Calculated properties

- ScCoC₂(100) slab (P4/nmm, no. 129), 15.0 Å thick layer: LDA WF 4.19 eV
- ScSeS (P-1), (100) surface, 14.9 Å film: HSE12 calculated minimum direct band gap 1.907 eV
- Mg3ZnS3Te (Pmm2): HSE06 atomic volume 24.2 A^3/atom
- Zr₅RuSb₃ (P6₃/mcm, no. 193), Va_Sb (q = 0) center, 36-site supercell: r²SCAN+SOC DOS within ~0.4 eV of E_F 0.727 states/eV per atom
- Sr₅As₃ (P6₃/mcm, no. 193), Ge_As center, site fraction 1/12: PBEsol energy of substitution 1.40 eV
- Ni₂SiO₄ spinel, Cu_Si center, site fraction 1/4: PBEsol energy of substitution 5.72 eV
- V₄Cr₅ (I4/mmm, no. 139): r²SCAN+rVV10 atomic volume 12.0 A^3/atom
- Ba₂CuGa₃Al₄ (C222, no. 21), Si_Ga center (5-fold site), site fraction 1/9: r2SCAN lattice parameter a 6.323 angstrom, lattice parameter b 6.329 angstrom, c 11.00 angstrom, average nearest-neighbor distance at the 5-coordinate dopant site 2.665 angstrom, relative change in volume per atom -0.570 %